When In2AlPAs2 (Cm, no. 8) is calculated with DFT (LDA), the lattice constant a is 13.64 Å, the lattice constant b is 4.130 Å, the lattice constant c is 5.828 Å, the density is 4.888 g/cm³, the mean distance to the nearest neighbour is 2.443 Å and the β of the conventional cell is 115.1 °.
When a W-on-Ta substitution in anti-CdI2-type Ta2C (1 out of 18) is calculated with DFT-PBEsol, the lattice constant a is 3.091 Å, the lattice constant c is 4.909 Å, the mean distance from the doped site to its 3 nearest neighbours is 2.146 Å and the change in volume per atom is -0.624 %.
We ran DFT-PBEsol on a Ga-on-Si substitution (next to 4 C) in ordered Si1.5Ge0.5C (I-4m2, no. 119) (1 out of 15) and found that its lattice constant a is 3.257 Å, its lattice constant c is 14.97 Å, its mean distance from the doped site to its 4 nearest neighbours is 2.065 Å and its change in volume per atom is 1.034 %.
We ran DFT-PBEsol on Mg substituting for Ga (site 1 of 3) in InGa3O6 (R3) (1 in 12) and found that its lattice constant a is 5.140 Å, its lattice constant c is 13.76 Å, its mean distance from the doped site to its 6 nearest neighbours is 2.094 Å and its change in volume per atom is 0.647 %.